alpha-quartz GeO2, hafnium–vacancy complex (Hf_Ge–V_Ge), ground-state structure at each charge state q
functional: r²SCAN
remark: not checked against measurements
relaxation volume of the defect with charge 0: -17.3 Å^3
dE_f/dε for biaxial strain in the (001) plane, tension positive, q = 0: 124 meV/%
strain derivative of the defect formation energy for uniaxial stress along [100] (tensile strain positive), charge state 0, minimum over defect orientations: -18 meV/%
strain sensitivity of the defect formation energy under [100] uniaxial tensile stress, signed maximum over orientations (q = 0): 105 meV/%

MgO [Fm-3m], Al on Mg's site next to Na on Mg's site, in its lowest form at each charge
functional: r²SCAN
remark: not checked against measurements
relaxation volume of the defect with charge 0: 0.5 Å^3
lowest (most negative or least positive) strain derivative of the formation energy among defect orientations, (001) biaxial tension, q = 0: -9 meV/%
upper bound over defect orientations of the formation energy change per unit tensile biaxial strain in the (001) plane, defect charge 0: -3 meV/%
strain derivative of the defect formation energy for uniaxial stress along [110] (tensile strain positive), charge state 0, minimum over defect orientations: -13 meV/%
strain sensitivity of the defect formation energy under [110] uniaxial tensile stress, signed maximum over orientations (q = 0): 10 meV/%

Ti5Si3 [P63/mcm], added Ti atom, having taken the site of one Si, which it pushed off
functional: r²SCAN
point-defect relaxation volume from a 192-site supercell calculation: 18.1 Å^3
nearest defect atom–Ti distance: 2.66 Å

AlN, beryllium–vacancy complex (Be_Al–V_Al), ground-state structure at each charge state q
functional: HSE06
remark: the spin is unsure; not checked against measurements
relaxation volume for q = -1, E_F at the VBM: 0.0 Å^3
Ω_rel for q = -1 with E_F at the conduction-band minimum: -7.0 Å^3
slope of defect formation energy vs. (001) biaxial tensile strain, charge state -1, Fermi level at VBM: -114 meV/%
lowest slope of formation energy vs. tensile strain among defect orientations, uniaxial stress along [100], charge -1, Fermi level at the valence band maximum: -59 meV/%
upper limit over orientations of the formation energy vs. tensile strain slope, uniaxial stress along [100], charge -1, Fermi energy at the valence band edge: -28 meV/%

rhombohedral AlLaO3, arsenic interstitial, at the global minimum of its migration energy profile
functional: PBEsol
remark: rough, as the host's stress is far from linear; not checked against measurements
relaxation volume for q = +3, E_F at the VBM: 25.8 Å^3
Ω_rel for q = +3 with E_F at the conduction-band minimum: 22.3 Å^3

TiTaN2 [I41/amd], interstitial H, most stable site, H next to 2 Ta and 2 Ti and 4 N
functional: r²SCAN
remark: the real crystal is probably full of vacancies, unlike this ideal one; rough, from a coarse k-mesh
relaxation volume ΔV_rel: 4.5 Å^3

ZnO, copper–sulfur complex (Cu_Zn–S_O), ground-state structure at each charge state q
functional: HSE06
remark: not checked against measurements
relaxation volume for q = +2, E_F at the VBM: 22.7 Å^3
Ω_rel for q = +2 with E_F at the conduction-band minimum: 27.9 Å^3
slope of defect formation energy vs. (001) biaxial tensile strain, charge state +2, Fermi level at VBM: -181 meV/%
lowest slope of formation energy vs. tensile strain among defect orientations, uniaxial stress along [100], charge +2, Fermi level at the valence band maximum: -89 meV/%
upper limit over orientations of the formation energy vs. tensile strain slope, uniaxial stress along [100], charge +2, Fermi energy at the valence band edge: 9 meV/%

monoclinic HfO2 [P21/c, #14], scandium–lithium complex (Sc_Hf–Li_i), ground-state structure at each charge state q
functional: r²SCAN
remark: not checked against measurements
relaxation volume of the defect with charge 0: 2.5 Å^3
dE_f/dε for biaxial strain in the (001) plane, tension positive, q = 0: -35 meV/%
strain derivative of the defect formation energy under uniaxial tension along [100], charge state 0: -39 meV/%